Simulation summary

Within r²SCAN, Ti3VO8 (C222) (remark: doubtful) is found to have an electronic density of states near the Fermi level (within about 0.4 eV) of 0.181 states/eV per atom and a degree of spin polarisation around EF of 95.78 %.
Within PBE+D3(BJ), MoTaS4 (Pm) (remark: doubtful) is found to have an electronic density of states near the Fermi level (within about 0.4 eV) of 0.418 states/eV per atom.
Within GGA-PBEsol, O substituting for B in Nb3B2 (P4/mbm) (1 in 12) is found to have an electronic density of states near the Fermi level (within about 0.4 eV) of 0.345 states/eV per atom.
Within PBE+D3(BJ), In replacing Sn in Sn2NbS6 (P-3m1) (25% In-doped) is found to have an electronic density of states near the Fermi level (within about 0.4 eV) of 0.375 states/eV per atom.
Within GGA-PBEsol, P substituting for N (next to 6 Nb) in TaNb3N4 (Cm) (1 in 12) is found to have an electronic density of states near the Fermi level (within about 0.4 eV) of 0.166 states/eV per atom.
Within WC, neutral Si on the C site in CSi5 (P-6m2) (supercell of 36 atoms) is found to have an electronic density of states near the Fermi level (within about 0.4 eV) of 0.127 states/eV per atom.
Within MS2, MoWTaN3 (R3) is found to have an electronic density of states near the Fermi level (within about 0.4 eV) of 0.473 states/eV per atom.
Within GGA-PBEsol, Co replacing Pd in NiPdSi2 (Pmn2_1) (on 1 of 8 sublattice sites) is found to have an electronic density of states near the Fermi level (within about 0.4 eV) of 0.285 states/eV per atom.
A neutral In vacancy in InAlB2P4 (R3m) (32-atom cell) was studied in PW91, where its electronic density of states near the Fermi level (within about 0.4 eV) equals 0.150 states/eV per atom.
Within rev-vdW-DF2, MnP-type PdSi (Pnma) is found to have an electronic density of states near the Fermi level (within about 0.4 eV) of 0.273 states/eV per atom.
Within r²SCAN, a neutral vacancy on the Zr sublattice in ordered Hf0.6Zr0.4N (C2/m) (supercell of 30 atoms) is found to have an electronic density of states near the Fermi level (within about 0.4 eV) of 0.252 states/eV per atom.
Ru replacing Co in CsCl-type cobalt monosilicide (on 1 of 16 sublattice sites) was studied in GGA-PBE, where its electronic density of states near the Fermi level (within about 0.4 eV) equals 0.627 states/eV per atom, its degree of spin polarisation around EF equals -31.05 % and its largest single-site spin moment (m_max) equals 0.731 Bohr magnetons.
Within r²SCAN, a neutral vacancy on the Co sublattice (next to 9 Co and 3 Ir) in Co3Ir (P-6m2) (supercell of 36 atoms) is found to have an electronic density of states near the Fermi level (within about 0.4 eV) of 0.897 states/eV per atom, a degree of spin polarisation around EF of -42.65 %, a net spin magnetisation per cell of 52.17 Bohr magnetons and a largest single-site spin moment (m_max) of 2.025 Bohr magnetons.
Mn replacing Mo in γ-molybdenum monocarbide (P-6m2) (on 1 of 18 sublattice sites) was studied in GGA-PBEsol, where its electronic density of states near the Fermi level (within about 0.4 eV) equals 0.218 states/eV per atom.
Within GGA-PBE, Cd replacing Al in AlZrB4 (Pmmm) (doped with 25% Cd, biaxially strained by +1% in the (001) plane ({10-10} in parent hexagonal indices)) is found to have an electronic density of states near the Fermi level (within about 0.4 eV) of 0.165 states/eV per atom.
Within r²SCAN, P replacing C in TaTiC2 (R-3m) (on 1 of 14 sublattice sites) is found to have an electronic density of states near the Fermi level (within about 0.4 eV) of 0.300 states/eV per atom.
Within GGA-PBEsol, Na replacing Zr in V2Zr (I4_1/amd) (doped at 1 in 8, biaxially strained by +2.4% in the (001) plane) is found to have an electronic density of states near the Fermi level (within about 0.4 eV) of 1.528 states/eV per atom.
A neutral vacancy on the Ba sublattice in ThCr2Si2-type Ru2BaAs2 (supercell of 25 atoms) was studied in GGA-PBE, where its electronic density of states near the Fermi level (within about 0.4 eV) equals 0.472 states/eV per atom.
SnZnAu2Te4 (I-42m) was studied in optB88-vdW, where its electronic density of states near the Fermi level (within about 0.4 eV) equals 0.261 states/eV per atom.
Ag replacing Pd in AlPdHf (F-43m) (12.5% Ag-doped) was studied in PW91 (remark: doubtful), where its electronic density of states near the Fermi level (within about 0.4 eV) equals 1.028 states/eV per atom.
AlCoNbTa (F-43m) was studied in GGA-PBEsol, where its electronic density of states near the Fermi level (within about 0.4 eV) equals 1.256 states/eV per atom, its degree of spin polarisation around EF equals -18.92 % and its largest single-site spin moment (m_max) equals 0.531 Bohr magnetons.
V substituting for Nb in Hf2Zr3NbN6 (P3m1) (1 in 4) was studied in r²SCAN, where its electronic density of states near the Fermi level (within about 0.4 eV) equals 0.280 states/eV per atom.
Within r²SCAN, rutile osmium dioxide is found to have an electronic density of states near the Fermi level (within about 0.4 eV) of 0.465 states/eV per atom.
Within GGA-PBE, a neutral vacancy on the As sublattice in In2NAs (R3m) (supercell of 28 atoms) is found to have an electronic density of states near the Fermi level (within about 0.4 eV) of 0.143 states/eV per atom.